1. In3Se2S (#8), atomically thin sheet, 2-layer stack: HSE06@PBE (remark: doubtful) electron affinity 4.23 eV
2. Al2CS (#160), (11-20) facet, thickness t = 6.8 Å: DFT-PBEsol ionization energy 4.24 eV
3. ordered Mg0.5Zn0.5O (#65): rigid-ion Morse (force field) volume 12.4 Å³/atom
4. rutile-type SiO2, (001) facet, thickness t = 4.0 Å: DFT-PBEsol surface energy 3.19 J/m2; vs observed: SiO2 (phase not stated): mean surface energy = 0.2577 J/m² (powder, filler surface in air, sum of dispersion and polar components, gravimetric wetting measurement)
5. Ti2CoNiSi8 (#65), Zr substituting for Ti (ZrTi), substitution level 1/4: DFT (r2SCAN) (remark: doubtful: it includes the strain energy of another functional's geometry) substitution energy -0.03 eV
6. brucite H2MgO2 (P-3m1), sheet, 4 layers: DFT (LDA) ionization energy 4.64 eV
7. orthorhombic NiGe (Pnma): DFT-PBEsol density of states within about 0.2 eV of the Fermi level 0.298 states/eV per atom
8. RbSbF6 (#148), neutral F vacancy (VF), cell size N_atoms = 24: DFT (LDA) (remark: doubtful) calculated widest gap near the Fermi level 2.158 eV
9. Ga2NAs (#26): PET-OMat-S (machine-learned potential) volume 17.0 Å³/atom
10. KAgSiO3 (#15): DFT-PBE calculated smallest direct gap 1.755 eV
11. MgO: DFT-PBEsol longitudinal speed of sound in a polycrystal 9.612 km/s, transverse speed of sound in a polycrystal 5.964 km/s, elastic Debye temperature 930.0 K; vs observed: longitudinal speed of sound = 9.68 km/s (periclase), transverse speed of sound = 6.01 km/s (periclase), Debye temperature = 946 K (periclase, single crystal)
12. WMoN (#109), (110) facet, thickness t = 7.5 Å: DFT-PBE density of states within about 0.2 eV of the Fermi level 0.606 states/eV per atom
13. BaPbSn2O6 (#25): LAK volume 14.2 Å³/atom
14. ScHf5 (#189), (10-10) facet, thickness t = 14.3 Å: DFT-PBE (remark: doubtful: it includes the strain energy of another functional's geometry) surface energy 2.11 J/m2
15. LiSnCl3 (#161), neutral Li self-interstitial (Li(i)), pure-element reservoirs, 30-atom supercell: DFT-PBE (remark: doubtful) formation energy -0.61 eV
16. Hf2Nb3WN6 (#156), Zr substituting for W (ZrW), substitution level 1/4: DFT (r2SCAN) density of states within about 0.4 eV of the Fermi level 0.286 states/eV per atom
17. NiO (Fm-3m): DFT-PBE (remark: not the ground state; doubtful) lattice constant a 4.162 Å, mean distance to the nearest neighbour 2.081 Å, shortest distance between two atoms 2.081 Å; vs observed: a = 4.181 Å (cubic, powder, 298 K, crystallite size 13.6 nm, X-ray diffraction)
18. In5GaSe6 (#8): PBE+D3(BJ) volume 28.3 Å³/atom
19. Ru11Rh (#38), neutral Ru vacancy (VRu) (site 8 of 8), cell size N_atoms = 36: DFT-PBEsol density of states within about 0.4 eV of the Fermi level 0.882 states/eV per atom
20. ZnSnO3 (#12): rigid-ion Morse (force field) lowest optical phonon at the zone centre (negative if imaginary) 84.62 cm⁻¹
21. PtGa (#198), neutral Ga vacancy (VGa), supercell of 32 atoms, under gallium-rich conditions: DFT (r2SCAN) (remark: doubtful: it includes the strain energy of another functional's geometry) formation energy 2.16 eV
22. LaAgF4 (R-3m), neutral Ag vacancy, 24-atom cell, from the pure elements: DFT-PBE formation energy 1.14 eV
23. wurtzite ZnSe (P63mc), (11-20) surface, 8.0 Å film: DFT (r2SCAN) ionization energy 6.13 eV; vs observed: ZnSe (F-43m): ionisation energy = 6.7 eV (approximate)
24. GeSi2 (P3m1), neutral Ge vacancy (next to 4 Ge), 36-atom cell: DFT (r2SCAN) (remark: doubtful: the moment doesn't fit the electron count, so bands are partly filled on this k-mesh) calculated gap between filled and empty levels 0.000 eV
25. ordered GaP0.8Sb0.2 (#119), (100) facet, thickness t = 7.9 Å: DFT (LDA) (remark: doubtful: it includes the strain energy of another functional's geometry) surface energy 0.88 J/m2
26. YScIn2N4 (#12), (010) facet, thickness t = 5.0 Å: DFT-PBE mean distance to the nearest neighbour 2.234 Å, distance between the film's outermost nuclei 3.345 Å, shortest distance between two atoms 2.084 Å
27. CoNi3Si2 (#26), As substituting for Si (AsSi) (next to 4 Co and 6 Ni), substitution level 1/8: DFT (r2SCAN) lattice constant a 3.649 Å, lattice constant b 7.001 Å, lattice constant c 5.056 Å, mean distance from the doped site to its 10 nearest neighbours 2.429 Å, change in volume per atom 1.675 %
28. MgAl7 (#166), (11-20) facet, thickness t = 7.2 Å: DFT-PBEsol (remark: doubtful) density of states within about 0.2 eV of the Fermi level 0.441 states/eV per atom
29. trigonal Te, neutral vacancy (VTe), pure-element reservoirs, 27-atom supercell: SevenNet-l3i5+D3(BJ) (machine-learned potential) formation energy 0.53 eV; vs observed: Te (P3121): vacancy formation energy = 0.8 eV (single crystal, approximate, from quenched-in acceptor concentration attributed to vacancies, quenching)
30. Zn4Se2TeS (I-42m), (100) surface, 8.5 Å film: DFT (r2SCAN) surface energy 0.91 J/m2
31. Ag3Au2CuSn6 (#148): optB88-vdW (remark: doubtful: it includes the strain energy of another functional's geometry) energy of mixing from Au5CuSn6 and Ag5CuSn6 in the R-3 structure -14.04 meV/atom
32. CuBi (P63/mmc): CHGNet 0.3.0 (machine-learned potential) volume 21.7 Å³/atom